Simulation summary

formula  symmetry  method  result
orthorhombic AgBaBr₃  Cmcm  a symmetry test for piezoelectricity  largest shear component of the piezoelectric tensor d_ij 0.0 pC/N
AgTaO3  R-3c  DFT (r2SCAN)  largest shear component of the piezoelectric tensor d_ij 79.6 pC/N; maximum thickness-shear electromechanical coupling coefficient k² 15.2 %